Computed values

Q: What does r2SCAN give for ScAl3O6 (space group P-3m1)?
A: The calculated least direct gap is 3.75 eV.

Q: What does r²SCAN+rVV10 give for LaNbV2Se5 (space group No. 4)?
A: The energy of formation is -1.38 eV per atom.

Q: What does r2SCAN give for germanium nitride (space group No. 166)?
A: The density is 5.79 g/cm³, the energy above competing phases is 88 meV/atom and the cohesive energy is 4.47 eV/atom.
Measurements on Ge3N4 (rhombohedral, R-3) find a density of 5.25 g/cm³ (pycnometry).

Q: What does r2SCAN give for the (110) facet of YThCrCoSi4 (space group No. 59)?
A: The surface energy is 1.62 J/m².